Simulation summary

| Formula | Case | Method | Remark | ⁸⁹Y isotropic hyperfine coupling constant [MHz] | Y-89 axial HFCC b (A∥ = a_iso + 2b) [MHz] |
|---|---|---|---|---|---|
| cubic yttrium(III) oxide | N-vacancy pair (N_{O}–V_{Y}), charge -3, spin 1/2, on the Y site with 6 O at a mean 2.28 Å, about C1 symmetry, nucleus: Y with 5 O at 2.12 to 2.40 Å and 1 N at 2.31 Å, 2.31 Å from the atom with the most spin | PBEsol on HSE06 geometries | the isotropic part lacks core polarization | -0.44 | -1.89 |